Relaxed structures from a DFT study of Sb on Si's site near the interface of SiO2 on Si0.75Ge0.25(001) strained to Si

They can include metastable forms and reference structures, such as a clean host or a free molecule. Learned potentials proposed many of the starting structures, and made any amorphous part.

A periodic cell (Ge20H6O69SbSi112, net moment 1 μB), relaxed in HSE06:
208
Lattice="10.8886 0 0 0 10.8886 0 0.5327 0.1803 30.2467" pbc="T T T"
O 2.844 8.188 0.17
O 8.345 2.703 0.27
Si 4.444 4.111 0.626
Si 1.692 7.087 0.603
Si 3.965 9.311 0.634
Si 1.294 1.284 0.724
Si 7.273 1.55 0.765
Si 7.477 7.37 0.777
Si 9.168 9.095 0.757
Si 9.454 3.774 0.858
Si 2.855 5.412 1.846
Si 5.604 8.199 1.95
Si 2.837 0.026 1.965
Si 5.699 2.752 2.047
Si 8.333 5.517 1.984
Si 0.119 8.186 1.965
Si 8.315 10.841 2.1
Si 0.071 2.613 2.191
Si 4.223 1.396 3.316
Si 1.529 4.075 3.316
Si 4.227 6.774 3.262
Si 1.488 9.542 3.338
Si 7.009 4.138 3.396
Si 9.716 6.802 3.376
Si 6.872 9.547 3.408
Si 9.632 1.274 3.52
Si 2.887 8.167 4.648
Si 2.891 2.756 4.703
Ge 5.547 5.438 4.741
Si 8.313 8.184 4.705
Si 8.324 2.751 4.775
Ge 0.159 5.408 4.755
Ge 0.143 10.812 4.834
Ge 5.518 10.907 4.779
Ge 1.531 1.396 6.144
Si 4.198 4.073 6.15
Ge 1.549 6.835 6.123
Ge 6.957 6.835 6.137
Si 4.165 9.497 6.132
Ge 6.937 1.406 6.167
Si 9.673 4.058 6.17
Si 9.625 9.473 6.182
Si 0.133 2.727 7.548
Si 5.551 2.752 7.538
Si 2.877 5.445 7.528
Si 8.312 5.425 7.513
Si 11.012 8.148 7.523
Si 5.553 8.19 7.516
Si 2.853 10.868 7.52
Si 8.307 10.884 7.528
Si 4.188 1.376 8.859
Si 9.637 1.375 8.901
Si 1.517 4.077 8.88
Si 6.949 4.078 8.883
Si 4.207 6.829 8.894
Si 9.657 6.788 8.871
Si 1.482 9.513 8.871
Si 6.937 9.528 8.869
Si 2.878 2.741 10.248
Si 8.303 8.159 10.209
Ge 5.552 10.906 10.235
Si 8.293 2.746 10.28
Ge 5.571 5.432 10.271
Ge 11.001 5.403 10.267
Si 2.85 8.198 10.255
Ge 10.991 10.86 10.271
Si 9.591 9.487 11.634
Si 4.197 9.558 11.632
Ge 1.513 1.384 11.651
Ge 6.889 1.412 11.696
Si 4.21 4.064 11.673
Si 9.639 4.063 11.694
Ge 1.499 6.809 11.665
Ge 6.982 6.815 11.674
Si 10.986 2.695 13.038
Si 2.884 5.42 13.035
Si 10.938 8.147 13.006
Si 5.557 8.21 12.966
Si 8.213 10.818 12.991
Si 2.909 10.931 13.037
Si 5.531 2.784 13.145
Si 8.331 5.435 13.099
Si 1.507 9.489 14.223
Si 9.562 1.279 14.299
Si 4.262 6.852 14.323
Si 1.497 4.056 14.357
Si 6.862 9.501 14.408
Si 4.161 1.427 14.527
Si 6.972 4.112 14.5
Si 9.627 6.841 14.488
Si 11.067 10.851 15.511
Si 2.818 8.16 15.609
Si 8.327 2.636 15.774
Ge 11.061 5.431 15.768
Ge 5.713 5.679 15.819
Si 8.218 8.204 15.825
Ge 5.535 10.882 15.844
Si 2.938 2.97 15.88
O 1.055 1.149 16.192
O 10.608 10.018 16.828
Si 10.016 3.7 17.007
Si 4.087 4.588 17.022
Si 1.774 6.644 17.036
Si 3.941 9.571 17.055
Si 7.185 1.104 17.166
O 2.286 2.742 17.439
Ge 6.875 7.1 17.449
Si 9.181 9.561 17.423
Si 0.786 2.12 17.476
O 2.966 5.656 17.573
H 2.997 10.501 17.734
O 8.25 10.876 17.716
O 4.766 3.88 18.318
H 9.57 4.258 18.319
O 1.1 7.422 18.282
O 6.517 1.874 18.439
Si 5.324 8.552 18.603
O 0.4 1.309 18.824
O 9.439 8.758 18.805
Si 6.026 3.268 19.086
O 7.258 4.302 19.086
Si 7.936 5.755 19.31
O 5.856 9.885 19.418
Sb 10.611 7.414 19.642
O 4.801 7.534 19.781
Si 10.943 1.525 20.389
O 5.59 3.056 20.607
O 9.352 1.373 20.699
O 0.714 8.717 20.698
O 0.556 3.005 20.772
O 7.829 6.104 20.927
Si 5.7 10.419 20.942
O 4.609 0.707 21.145
O 0.816 0.406 21.284
O 3.092 2.863 21.449
Si 4.712 7.677 21.393
O 7.133 10.957 21.411
O 1.724 5.187 21.528
Si 4.576 2.27 21.569
Si 8.652 0.38 21.785
Si 1.675 3.568 21.786
O 3.185 7.42 21.821
O 5.203 9.155 21.827
Si 11.168 9.837 21.754
O 9.537 9.913 21.832
O 5.617 6.583 22.148
Si 7.094 5.987 22.382
Si 2.392 6.24 22.561
O 7.006 4.449 22.885
O 5.162 2.495 23.061
O 8.67 1.059 23.243
O 0.845 9.481 23.225
O 1.158 3.217 23.271
O 3.43 5.336 23.398
O 7.81 6.869 23.536
O 1.317 6.891 23.558
Si 6.173 3.464 23.872
H 1.696 3.434 24.036
Si 0.669 8.216 24.214
O 10.012 7.875 24.431
Si 8.079 1.214 24.727
O 7.143 2.533 24.76
O 5.319 4.388 24.888
Si 3.901 5.143 24.916
Si 8.63 7.223 24.889
O 7.222 10.774 25.13
O 2.732 4.215 25.551
O 4.033 6.579 25.62
O 1.337 8.566 25.624
O 9.332 1.447 25.72
O 8.846 5.842 25.72
O 7.924 8.325 25.852
O 5.436 8.832 25.968
Si 6.892 9.542 26.138
H 2.817 10.579 26.073
O 0.784 2.66 26.392
Si 4.553 7.672 26.694
Si 2.153 9.437 26.713
Si 10.167 2.231 26.852
Si 2.05 3.549 26.854
O 9.392 3.621 27.187
Si 9.021 5.203 27.197
O 3.274 8.426 27.338
O 3.158 2.616 27.558
O 5.333 4.149 27.65
O 6.946 10.182 27.634
O 1.637 4.743 27.845
O 5.418 6.837 27.787
O 1.128 9.994 27.832
O 10.218 6.027 27.938
O 5.399 1.447 27.988
O 7.633 5.388 27.995
O 10.332 1.181 28.081
Si 4.601 2.825 28.248
Si 6.061 5.446 28.321
Si 6.187 0.228 28.72
Si 0.604 5.522 28.805
Si 11.016 10.789 28.817
O 9.925 9.75 29.425
O 1.423 6.718 29.517
O 5.145 10.191 29.546
H 7.734 7.309 29.59
O 7.256 0.928 29.7
O 4.427 3.141 29.827
O 10.925 4.472 29.88
O 5.83 5.344 29.928
H 2.385 2.392 29.987
O 0.917 0.395 30.129

A periodic cell (Ge20H6O69SbSi112, charge -1), relaxed in HSE06:
208
Lattice="10.8886 0 0 0 10.8886 0 0.5327 0.1803 30.2467" pbc="T T T"
O 2.842 8.185 0.177
O 8.342 2.7 0.275
Si 4.455 4.112 0.627
Si 1.692 7.081 0.607
Si 3.962 9.311 0.638
Si 1.294 1.285 0.736
Si 7.27 1.548 0.774
Si 7.477 7.37 0.778
Si 9.165 9.101 0.753
Si 9.454 3.773 0.852
Si 2.857 5.407 1.849
Si 2.828 0.016 1.977
Si 8.329 5.511 1.984
Si 0.112 8.179 1.964
Si 5.601 8.194 1.953
Si 5.693 2.744 2.056
Si 8.309 10.835 2.108
Si 0.064 2.612 2.197
Si 4.216 1.385 3.326
Si 1.527 4.069 3.321
Si 4.223 6.767 3.27
Si 1.477 9.528 3.348
Si 7.004 4.13 3.403
Si 9.71 6.793 3.381
Si 6.866 9.539 3.416
Si 9.626 1.268 3.526
Si 2.88 2.741 4.712
Si 2.874 8.15 4.66
Si 8.301 8.168 4.713
Si 8.312 2.736 4.784
Ge 0.149 5.395 4.763
Ge 5.537 5.425 4.751
Ge 0.127 10.797 4.844
Ge 5.506 10.891 4.791
Ge 1.536 6.817 6.139
Ge 6.944 6.82 6.15
Si 4.151 9.479 6.145
Ge 1.52 1.376 6.153
Ge 6.926 1.39 6.18
Si 9.662 4.039 6.18
Si 4.186 4.056 6.161
Si 9.606 9.456 6.196
Si 2.859 5.417 7.545
Si 8.295 5.402 7.523
Si 10.992 8.129 7.536
Si 5.532 8.168 7.531
Si 2.836 10.846 7.536
Si 8.28 10.858 7.549
Si 5.534 2.731 7.553
Si 11.003 2.698 7.56
Si 9.621 1.341 8.917
Si 4.171 1.353 8.876
Si 1.497 4.042 8.896
Si 6.932 4.056 8.898
Si 4.189 6.803 8.911
Si 9.635 6.764 8.882
Si 1.462 9.491 8.889
Si 6.901 9.507 8.897
Si 8.272 8.128 10.22
Si 2.855 2.704 10.27
Si 8.274 2.713 10.286
Ge 5.55 5.405 10.293
Ge 10.978 5.371 10.274
Si 2.824 8.166 10.271
Ge 10.967 10.823 10.302
Ge 5.506 10.878 10.277
Ge 1.495 1.344 11.684
Ge 6.878 1.382 11.711
Si 4.184 4.033 11.691
Si 9.617 4.029 11.702
Ge 1.477 6.768 11.677
Ge 6.952 6.797 11.7
Si 9.567 9.429 11.656
Si 4.135 9.527 11.678
Si 10.89 8.057 13.031
Si 5.522 8.195 12.994
Si 8.204 10.78 13
Si 10.982 2.682 13.052
Si 2.862 5.393 13.058
Si 8.306 5.395 13.103
Si 2.809 10.852 13.121
Si 5.507 2.748 13.151
Si 9.58 1.24 14.284
Si 1.366 9.4 14.329
Si 1.467 4.05 14.396
Si 4.215 6.845 14.352
Si 6.854 9.473 14.427
Si 4.142 1.366 14.514
Si 6.938 4.102 14.5
Si 9.598 6.751 14.537
Si 10.832 10.677 15.647
Si 8.31 2.598 15.702
Si 2.748 8.098 15.684
Si 2.961 2.932 15.844
Ge 5.716 5.714 15.821
Si 8.214 8.166 15.834
Ge 11.023 5.364 15.89
Ge 5.511 10.851 15.868
O 1.019 0.732 16.439
Si 10.026 3.512 16.994
Si 4.137 4.534 16.997
Si 7.205 1.099 17.13
Si 3.874 9.574 17.074
Si 1.771 6.551 17.167
Si 9.354 9.683 17.166
O 2.297 2.587 17.348
Si 0.808 1.95 17.479
Ge 6.837 7.147 17.492
O 2.988 5.537 17.584
O 8.297 10.877 17.608
H 2.951 10.527 17.735
O 4.866 3.818 18.256
O 6.645 1.885 18.445
H 9.568 3.773 18.365
O 1.233 7.256 18.492
O 9.916 9.008 18.505
Si 5.291 8.604 18.597
O 9.474 6.1 18.753
O 0.465 1.335 18.934
Si 6.171 3.311 19.039
O 7.386 4.353 18.98
Si 7.98 5.855 19.204
O 5.876 9.945 19.368
Sb 10.67 7.638 19.736
O 4.797 7.62 19.819
Si 11.006 1.702 20.465
O 5.73 3.156 20.573
O 1.026 9.103 20.56
O 0.63 3.204 20.722
O 9.411 1.561 20.765
O 7.826 6.16 20.837
Si 5.784 10.51 20.884
O 4.71 0.816 21.089
O 7.24 0.13 21.31
O 3.193 2.996 21.347
Si 4.777 7.796 21.426
O 0.879 0.693 21.479
Si 4.668 2.383 21.497
O 1.865 5.337 21.477
Si 8.746 0.445 21.743
Si 1.788 3.72 21.713
Si 0.456 10.023 21.705
O 9.686 10.02 21.708
O 5.306 9.273 21.818
O 3.273 7.583 21.943
O 5.685 6.695 22.172
Si 7.163 6.067 22.31
Si 2.457 6.362 22.573
O 7.059 4.541 22.865
O 5.203 2.598 23.012
O 1.284 3.36 23.204
O 0.892 9.573 23.21
O 8.694 1.008 23.255
O 3.464 5.425 23.422
O 7.929 6.927 23.464
O 1.329 6.964 23.545
Si 6.224 3.546 23.831
H 1.842 3.534 23.964
Si 0.713 8.313 24.185
O 10.064 7.982 24.484
Si 8.082 1.238 24.71
O 7.186 2.586 24.705
Si 8.678 7.286 24.85
O 5.369 4.443 24.879
Si 3.941 5.179 24.923
O 7.186 10.834 25.154
O 2.783 4.22 25.548
O 1.42 8.649 25.589
O 9.326 1.466 25.723
O 8.874 5.906 25.702
O 4.042 6.591 25.679
O 7.914 8.365 25.804
O 5.43 8.856 25.993
Si 6.887 9.572 26.13
H 2.878 10.648 26.165
O 0.798 2.671 26.371
Si 4.558 7.697 26.731
Si 2.185 9.484 26.729
Si 10.176 2.257 26.834
Si 2.064 3.561 26.832
O 9.414 3.66 27.155
Si 9.033 5.242 27.167
O 3.282 8.454 27.378
O 3.159 2.63 27.564
O 6.951 10.187 27.643
O 5.335 4.166 27.652
O 1.629 4.752 27.823
O 5.427 6.864 27.828
O 1.119 10.01 27.83
O 10.219 6.052 27.943
O 5.402 1.457 27.991
O 7.638 5.405 27.964
O 10.341 1.215 28.076
Si 4.604 2.838 28.246
Si 6.074 5.459 28.322
Si 6.186 0.233 28.721
Si 0.604 5.523 28.796
Si 11.013 10.814 28.811
O 9.92 9.778 29.426
O 1.43 6.707 29.52
H 7.733 7.306 29.591
O 5.14 10.2 29.552
O 7.251 0.93 29.707
O 4.434 3.149 29.826
O 10.921 4.468 29.868
O 5.862 5.334 29.933
H 2.405 2.399 30.015
O 0.916 0.413 30.124

A periodic cell (Ge20H6O69SbSi112, charge -1), relaxed in HSE06:
208
Lattice="10.8886 0 0 0 10.8886 0 0.5327 0.1803 30.2467" pbc="T T T"
O 2.85 8.203 0.157
O 8.349 2.713 0.255
Si 4.47 4.103 0.625
Si 1.701 7.096 0.588
Si 3.979 9.321 0.621
Si 1.315 1.306 0.728
Si 7.289 1.55 0.756
Si 9.457 3.791 0.837
Si 7.486 7.39 0.775
Si 9.186 9.109 0.759
Si 2.867 5.42 1.83
Si 5.61 8.217 1.949
Si 2.856 0.044 1.96
Si 8.34 5.533 1.976
Si 0.133 8.197 1.963
Si 5.718 2.756 2.053
Si 8.329 10.856 2.102
Si 0.072 2.636 2.18
Si 4.227 1.417 3.321
Si 1.528 4.101 3.308
Si 4.226 6.794 3.257
Si 1.493 9.567 3.334
Si 7.013 4.162 3.396
Si 9.717 6.823 3.374
Si 6.872 9.573 3.407
Si 9.633 1.306 3.519
Si 2.886 8.193 4.648
Si 2.887 2.783 4.7
Ge 5.546 5.464 4.742
Si 8.311 8.209 4.704
Ge 5.519 0.043 4.785
Si 8.325 2.781 4.781
Ge 0.158 5.434 4.756
Ge 0.143 10.843 4.832
Ge 1.521 1.432 6.148
Ge 1.539 6.87 6.126
Ge 6.949 6.87 6.142
Si 4.156 9.529 6.138
Ge 6.928 1.443 6.17
Si 4.186 4.106 6.151
Si 9.665 4.095 6.178
Si 9.612 9.512 6.181
Si 5.536 2.788 7.542
Si 2.866 5.48 7.533
Si 8.302 5.465 7.525
Si 5.542 8.227 7.524
Si 11 8.192 7.522
Si 2.842 10.907 7.526
Si 8.288 10.921 7.535
Si 11.011 2.766 7.557
Si 4.168 1.421 8.87
Si 9.617 1.416 8.904
Si 1.498 4.124 8.893
Si 6.924 4.121 8.889
Si 9.641 6.846 8.878
Si 4.192 6.868 8.901
Si 1.464 9.557 8.879
Si 6.908 9.578 8.887
Si 8.284 8.217 10.22
Ge 5.509 0.06 10.266
Si 2.859 2.789 10.262
Si 8.268 2.79 10.279
Ge 5.546 5.474 10.289
Ge 10.988 5.469 10.276
Si 2.834 8.24 10.261
Ge 10.967 10.903 10.279
Ge 1.48 1.438 11.656
Ge 6.857 1.468 11.705
Si 4.171 4.122 11.704
Si 9.601 4.136 11.677
Ge 1.49 6.871 11.69
Ge 6.959 6.872 11.678
Si 9.57 9.54 11.657
Si 4.142 9.6 11.673
Si 10.963 2.791 13.009
Si 10.91 8.189 13.031
Si 5.533 8.254 12.983
Si 8.194 10.893 13.005
Si 2.849 5.478 13.088
Si 8.311 5.503 13.103
Si 2.814 10.961 13.079
Si 5.505 2.845 13.16
Si 9.525 1.432 14.265
Si 1.38 9.562 14.325
Si 1.395 4.148 14.394
Si 4.246 6.914 14.373
Si 6.86 9.541 14.409
Si 4.109 1.465 14.498
Si 6.955 4.192 14.507
Si 9.658 6.841 14.513
Si 2.765 8.215 15.635
Si 10.823 10.911 15.567
Si 8.34 2.789 15.797
Si 2.875 3.022 15.814
Si 8.284 8.259 15.806
Ge 5.498 10.93 15.799
Ge 10.909 5.361 15.94
Ge 5.742 5.753 15.887
O 0.873 1.082 16.375
Si 4.056 4.601 16.986
Si 1.73 6.644 17.014
Si 3.973 9.59 17.048
Si 7.138 1.213 17.053
Si 9.362 9.9 17.055
O 2.213 2.793 17.345
Si 9.748 3.686 17.537
O 2.954 5.678 17.518
Ge 7.036 7.138 17.515
O 8.23 10.986 17.548
Si 0.716 2.187 17.561
H 3.079 10.501 17.817
O 4.585 3.787 18.289
O 6.42 1.861 18.374
O 1.217 7.41 18.351
O 10.079 9.368 18.412
O 9.449 5.08 18.545
H 9.071 2.8 18.559
Si 5.4 8.561 18.559
O 0.559 1.32 18.936
Si 5.872 3.219 19.039
O 7.001 4.341 19.031
Si 8.025 5.56 19.168
Sb 10.547 7.758 19.408
O 5.899 9.876 19.432
O 4.808 7.531 19.697
Si 10.968 1.486 20.455
O 5.479 2.97 20.568
O 9.373 1.277 20.705
O 0.767 8.654 20.741
O 8.08 5.925 20.799
O 0.501 2.962 20.937
Si 5.735 10.35 20.97
O 4.622 0.606 21.238
Si 4.805 7.586 21.308
O 0.824 0.363 21.372
O 7.156 10.9 21.47
Si 4.558 2.182 21.608
O 3.051 2.725 21.576
O 1.784 5.111 21.574
Si 8.691 0.292 21.791
O 3.301 7.32 21.801
O 5.293 9.042 21.819
O 9.56 9.808 21.82
Si 11.202 9.775 21.787
Si 1.669 3.51 21.89
O 5.783 6.467 21.929
Si 7.256 5.88 22.214
Si 2.486 6.176 22.561
O 7.106 4.367 22.792
O 5.221 2.462 23.062
O 8.771 0.962 23.255
O 0.869 9.42 23.264
O 1.174 3.247 23.404
O 3.541 5.282 23.396
O 7.913 6.781 23.409
O 1.452 6.851 23.588
Si 6.266 3.434 23.819
H 1.769 3.443 24.13
Si 0.729 8.139 24.229
O 10.082 7.746 24.425
Si 8.156 1.179 24.715
O 7.241 2.509 24.713
Si 8.655 7.148 24.805
O 5.448 4.375 24.86
Si 4.016 5.105 24.909
O 7.27 10.765 25.141
O 2.852 4.188 25.58
O 4.125 6.547 25.611
O 9.405 1.416 25.717
O 8.808 5.786 25.685
O 7.938 8.282 25.736
O 1.348 8.507 25.661
O 5.471 8.824 25.972
Si 6.941 9.509 26.112
H 2.844 10.522 26.06
O 0.847 2.667 26.395
Si 4.607 7.647 26.689
Si 2.185 9.389 26.72
Si 10.23 2.219 26.839
Si 2.12 3.542 26.866
O 9.431 3.597 27.167
Si 9.049 5.176 27.163
O 3.316 8.379 27.335
O 3.205 2.59 27.582
O 5.381 4.13 27.647
O 7.002 10.134 27.625
O 5.481 6.821 27.785
O 1.181 9.966 27.85
O 1.697 4.737 27.855
O 10.268 6.011 27.858
O 5.459 1.425 27.966
O 7.688 5.36 28.011
O 10.4 1.175 28.072
Si 4.658 2.799 28.248
Si 6.112 5.426 28.321
Si 6.237 0.196 28.7
Si 0.63 5.525 28.775
Si 11.067 10.782 28.819
O 9.96 9.761 29.426
O 1.426 6.73 29.499
O 5.176 10.178 29.525
H 7.74 7.333 29.587
O 7.291 0.907 29.691
O 4.488 3.112 29.827
O 10.913 4.492 29.847
O 5.863 5.331 29.925
H 2.4 2.427 29.996
O 0.965 0.399 30.126

A periodic cell (Ge20H6O69Si113), relaxed in r2SCAN:
208
Lattice="10.8886 0 0 0 10.8886 0 0.5327 0.1803 30.2467" pbc="T T T"
O 2.825 8.222 0.145
O 8.335 2.735 0.241
Si 4.419 4.137 0.631
Si 1.667 7.126 0.589
Si 3.949 9.341 0.621
Si 1.298 1.301 0.697
Si 9.16 9.13 0.741
Si 7.262 1.588 0.757
Si 9.452 3.802 0.831
Si 7.466 7.405 0.753
Si 2.823 5.438 1.837
Si 5.592 8.228 1.936
Si 2.843 0.068 1.962
Si 5.697 2.796 2.05
Si 8.334 5.551 1.961
Si 0.11 8.23 1.963
Si 8.305 10.876 2.09
Si 0.055 2.623 2.167
Si 4.226 1.433 3.319
Si 1.509 4.094 3.306
Si 4.212 6.802 3.252
Si 1.484 9.585 3.336
Si 7.011 4.18 3.393
Si 9.711 6.835 3.37
Si 6.862 9.579 3.4
Si 9.622 1.304 3.518
Si 2.88 8.202 4.648
Si 2.885 2.791 4.703
Ge 0.15 5.437 4.75
Ge 5.543 5.476 4.738
Si 8.307 8.217 4.705
Ge 5.519 0.052 4.782
Si 8.321 2.787 4.777
Ge 0.139 10.851 4.836
Ge 1.528 1.431 6.147
Ge 1.54 6.864 6.122
Ge 6.952 6.872 6.14
Si 4.163 9.533 6.134
Ge 6.937 1.442 6.171
Si 4.197 4.112 6.151
Si 9.67 4.094 6.175
Si 9.622 9.509 6.183
Si 5.553 2.791 7.545
Si 2.875 5.482 7.534
Si 8.31 5.465 7.519
Si 5.552 8.229 7.522
Si 11.007 8.181 7.528
Si 2.853 10.908 7.527
Si 8.308 10.922 7.535
Si 0.135 2.764 7.554
Si 4.19 1.417 8.87
Si 9.643 1.412 8.912
Si 1.518 4.111 8.893
Si 6.953 4.119 8.896
Si 9.65 6.826 8.888
Si 4.207 6.868 8.904
Si 1.481 9.546 8.877
Si 6.936 9.569 8.881
Si 8.292 8.197 10.233
Ge 5.553 10.948 10.248
Si 2.885 2.781 10.269
Si 8.304 2.788 10.295
Ge 11.004 5.442 10.278
Ge 5.573 5.475 10.284
Si 2.853 8.239 10.271
Ge 10.997 10.894 10.28
Si 9.596 9.525 11.645
Ge 1.529 1.406 11.664
Ge 6.892 1.457 11.704
Si 4.22 4.114 11.696
Si 9.652 4.106 11.717
Ge 1.508 6.84 11.677
Ge 6.956 6.866 11.71
Si 4.198 9.608 11.651
Si 11.027 2.735 13.045
Si 10.95 8.18 13.012
Si 5.524 8.263 13.018
Si 8.215 10.863 12.994
Si 2.924 0.083 13.081
Si 2.905 5.475 13.069
Si 8.322 5.48 13.114
Si 5.54 2.828 13.165
Si 1.524 9.499 14.249
Si 9.584 1.324 14.278
Si 1.561 4.069 14.385
Si 4.219 6.928 14.417
Si 6.852 9.57 14.426
Si 6.96 4.17 14.529
Si 9.632 6.881 14.488
Si 4.181 1.488 14.575
Si 11.086 10.891 15.482
Si 8.361 2.683 15.745
Ge 11.069 5.433 15.724
Si 2.74 8.198 15.768
Si 8.204 8.245 15.809
Ge 5.712 5.752 15.867
Ge 5.554 10.954 15.903
Si 3.008 3.034 15.986
O 1.103 1.176 16.156
O 10.629 10.054 16.808
Si 10.057 3.717 16.989
Si 1.65 6.595 17.15
Si 3.959 9.638 17.117
Si 7.25 1.195 17.175
Si 4.129 4.691 17.152
Si 9.182 9.611 17.366
Si 0.8 2.117 17.458
O 2.31 2.726 17.513
Ge 6.939 7.135 17.496
O 2.913 5.683 17.696
O 8.278 10.925 17.736
H 3.056 10.57 17.852
H 9.665 4.231 18.322
O 6.715 2.098 18.422
O 4.971 4.119 18.43
O 0.687 7.062 18.394
Si 5.353 8.552 18.607
O 11.21 1.254 18.737
O 9.486 8.754 18.723
Si 6.284 3.489 19.134
O 7.544 4.519 19.2
Si 10.256 7.413 19.294
Si 8.144 6.048 19.409
O 5.95 9.83 19.473
O 4.731 7.519 19.73
Si 10.926 1.123 20.321
O 5.839 3.128 20.628
O 9.335 1.087 20.693
O 10.866 7.902 20.733
O 0.64 10.573 20.801
O 4.67 0.776 21.032
O 0.703 2.425 20.989
O 7.846 6.359 21.003
Si 5.637 10.375 20.973
O 3.268 2.932 21.273
Si 4.548 7.628 21.34
Si 4.736 2.33 21.488
Si 10.872 9.295 21.57
O 7.033 10.845 21.614
O 1.559 4.87 21.676
O 3.031 7.182 21.684
Si 1.788 3.25 21.847
O 4.896 9.161 21.768
Si 8.595 0.206 21.85
O 9.328 9.655 21.915
O 5.545 6.643 22.135
Si 7.046 6.119 22.405
Si 2.327 6.005 22.546
O 7.029 4.558 22.86
O 0.8 9.092 22.945
O 5.25 2.519 23.014
O 8.761 0.97 23.258
O 3.498 5.211 23.334
O 1.572 2.749 23.364
O 7.678 6.987 23.62
O 1.361 6.646 23.667
Si 6.245 3.509 23.83
H 2.012 3.204 24.089
Si 0.679 8.028 24.153
O 10.031 7.717 24.462
Si 8.13 1.218 24.717
O 7.257 2.581 24.68
O 5.379 4.375 24.891
Si 3.955 5.125 24.873
Si 8.588 7.227 24.937
O 7.222 10.817 25.143
O 4.081 6.595 25.519
O 1.368 8.618 25.473
O 2.785 4.228 25.559
O 9.367 1.446 25.733
O 8.719 5.82 25.746
O 7.991 8.386 25.91
O 5.467 8.85 25.936
H 2.818 10.611 26.045
Si 6.912 9.575 26.147
O 0.777 2.729 26.39
Si 4.562 7.681 26.624
Si 2.145 9.444 26.625
Si 10.178 2.255 26.864
Si 2.057 3.597 26.855
O 9.36 3.619 27.212
Si 8.976 5.199 27.219
O 3.259 8.416 27.248
O 3.127 2.636 27.587
O 5.297 4.177 27.648
O 6.946 10.206 27.647
O 5.413 6.856 27.741
O 1.092 9.961 27.746
O 1.655 4.817 27.826
O 10.195 6.044 27.907
O 5.389 1.472 27.961
O 10.374 1.212 28.095
O 7.615 5.378 28.066
Si 4.584 2.842 28.25
Si 6.029 5.471 28.323
Si 6.171 0.258 28.713
Si 0.591 5.564 28.781
Si 11.048 10.785 28.781
O 9.936 9.778 29.409
O 1.378 6.778 29.504
O 5.115 10.223 29.526
H 7.714 7.355 29.564
O 7.234 0.963 29.698
O 4.443 3.137 29.839
O 10.925 4.492 29.847
O 5.766 5.4 29.928
H 2.351 2.452 29.978
O 1.012 0.358 30.071
